{"compound": "monoclinic Na2In3Br2Cl3", "space_group": "No. 8", "method": "BLYP", "mean atomic volume [Å³ per atom]": 32.7}
{"compound": "tetragonal MnOsAl", "space_group": "No. 129", "system": "+2% strain along [100], no Poisson relaxation", "method": "PBEsol+SOC", "density of states within about 0.2 eV of the Fermi energy [states/eV per atom]": 0.917}
{"compound": "RbNa2As", "space_group": "Fm-3m", "method": "AM05", "mean atomic volume [Å³ per atom]": 26.8}
{"compound": "tetragonal Cd4S2SeTe", "space_group": "No. 121", "method": "DFT (r2SCAN)", "remark": "doubtful", "static dielectric constant ε0": 10.0}